Within DD-r²SCANH, C9H5F3MoO3 (space group P1) (at 2 gigapascals) is found to have a theoretical VBM–CBM gap of 5.8 eV. Within LAK, ZrNH (space group F-43m) is found to have a theoretical VBM–CBM gap of 2.3 eV.